interstitial H2 molecule in In2O3 (amorphous), averaged over sites neighbouring voids
functional: DD-PBE0
remark: a learned potential made the glass; not checked against measurements
E_mig of the lowest-barrier single jump of H2 at q = 0: 0.79 eV
lowest single-step barrier for H2 → M–H + OH (q = 0): 0.39 eV

interstitial H in amorphous In-Ga-Zn oxide (In:Ga:Zn = 5:1:3), mean over sites
functional: HISS
remark: a learned potential made the glass; not checked against measurements; only 4 of 24 sites gave a value; in r2SCAN it would probably ionise first at some sites; a larger cell would probably lower r2SCAN's barrier at most sites
lowest single-hop barrier from metal-bound H to hydroxyl, charge state -1: 1.19 eV

H interstitial in 2:1:1 (In:Ga:Zn) amorphous In-Ga-Zn oxide, average over sites
functional: HSE06 (relaxed in HSE06)
remark: a learned potential made the glass; not checked against measurements
minimum one-hop energy barrier, proton to another O atom, q = +1: 0.73 eV

V_O+2H complex in a-InGaO (In:Ga = 2:1), average over sites
functional: DD-PBE0
remark: a learned potential made the glass; not checked against measurements; in r2SCAN it would probably ionise first at most sites
lowest single-jump barrier, M–H → M′–H, charge 0: 0.93 eV

an O vacancy holding two H in amorphous In-Ga-Zn oxide (In:Ga:Zn = 10:1:1), mean over sites
functional: HSE06 (relaxed in HSE06)
remark: a learned potential made the glass; not checked against measurements; in r2SCAN it would probably ionise first at some sites; a larger cell would probably lower r2SCAN's barrier at most sites
smallest single-jump barrier from two H on metal atoms to one on a metal and one in an OH group in the 0 charge state: 1.46 eV

interstitial molecular H2 in amorphous In-Ga-Zn-O with In:Ga:Zn of 2:1:3, averaged over sites neighbouring voids
functional: r2SCAN
remark: a learned potential made the glass; not checked against measurements
lowest single-step barrier for H2 → M–H + OH (q = 0): 0.51 eV
E_mig of the lowest-barrier single jump of H2 at q = 0: 1.03 eV

interstitial H in non-crystalline In-Zn oxide of metal ratio In:Zn = 1:5, average over sites
functional: HSE06 (relaxed in HSE06)
remark: a learned potential made the glass; not checked against measurements; only 9 of 24 sites gave a value; a larger cell would probably lower r2SCAN's barrier at most sites
lowest single-hop barrier from metal-bound H to hydroxyl, charge state -1: 1.12 eV

interstitial H in non-crystalline In-Zn oxide of metal ratio In:Zn = 1:1, average over sites
functional: DD-PBE0
remark: a learned potential made the glass; not checked against measurements; in r2SCAN it would probably ionise first at some sites; a larger cell would probably lower r2SCAN's barrier at some sites
lowest single-jump barrier, M–H → M′–H, charge -1: 0.81 eV

V_O with two trapped H atoms in a-InGaZnO4 quenched at 270 K/ps, average over sites
functional: HSE06
remark: a learned potential made the glass; not checked against measurements
lowest single-jump barrier, M–H → M′–H, charge 0: 0.92 eV
smallest single-jump barrier from two H on metal atoms to one on a metal and one in an OH group in the 0 charge state: 1.33 eV

an O vacancy in amorphous In-Ga-Zn oxide (In:Ga:Zn = 3:1:1), mean over 7 sites with 2 In + 2 Zn around the O site
functional: HSE06
remark: a learned potential made the glass; not checked against measurements
smallest single-jump barrier for the vacancy to move, charge +2: 0.64 eV

interstitial H in non-crystalline Ga-Zn oxide of metal ratio Ga:Zn = 2:1, average over sites
functional: HSE06
remark: a learned potential made the glass; not checked against measurements
minimum one-hop energy barrier, proton to another O atom, q = +1: 0.74 eV
lowest single-hop barrier from metal-bound H to hydroxyl, charge state -1: 1.60 eV

V_O+2H complex in a-InGaZnO (In:Ga:Zn = 4:2:3), average over sites
functional: DD-PBE0
remark: a learned potential made the glass; not checked against measurements; in r2SCAN it would probably ionise first at some sites; a larger cell would probably lower r2SCAN's barrier at most sites
lowest energy barrier for two metal-bonded hydrogen atoms to combine into H2 in a single hop (charge state 0): 1.51 eV

H interstitial in 1:3:6 (In:Ga:Zn) amorphous In-Ga-Zn oxide, average over 3 sites with 1 Ga and 2 Zn in the first cation shell of the hydroxyl O
functional: HSE06
remark: a learned potential made the glass; not checked against measurements
minimum one-hop energy barrier, proton to another O atom, q = +1: 0.63 eV

H interstitial in 1:4:1 (In:Ga:Zn) amorphous In-Ga-Zn oxide, average over sites
functional: r2SCAN
remark: a learned potential made the glass; not checked against measurements
minimum one-hop energy barrier, proton to another O atom, q = +1: 0.67 eV

single H substituting for one O in amorphous In–Zn oxide of composition In:Zn = 2:1, average over sites
functional: HISS
remark: a learned potential made the glass; not checked against measurements; in r2SCAN it would probably ionise first at some sites
lowest single-hop barrier from metal-bound H to hydroxyl, charge state +1: 1.39 eV
lowest single-jump barrier, M–H → M′–H, charge +1: 1.32 eV

interstitial H in non-crystalline Ga-Zn oxide of metal ratio Ga:Zn = 1:1, average over 9 sites with 1 Ga and 2 Zn in the first cation shell of the hydroxyl O
functional: HSE06
remark: a learned potential made the glass; not checked against measurements
minimum one-hop energy barrier, proton to another O atom, q = +1: 0.70 eV